Computed values

crystal, case, theory, remark, shortest distance from the molecule's H to an inhibitor's C [Å], height of the precursor's Mo above the undisturbed layer's top heavy atom [Å], net Bader charge of the adsorbed molecule [e]
amorphous Al2O3 with 7.2 OH per nm², "bis(ethylbenzene)molybdenum adsorbed on a full inhibitor layer of acetylacetone (enol) (bound by Hacac + OH* → C5H7O2* + H2O; 3.6 per nm²), less one molecule per cell,, 1.11 nm² cell", r2SCAN+rVV10, crowded by its periodic images; one patch of a glass that a learned potential made; the slab has a lower form, 2.63, 2.0, 0.00